DFT results

A15 V3Ge (under uniaxial strain of +0.5% in the [110] direction) was studied in PBEsol+DMFT, where its largest screened d-shell local moment in the paramagnetic phase equals 0.320 μ_B, its maximum short-time (τ = 0) d-shell moment equals 1.890 μ_B and its m*/m_band equals 1.326.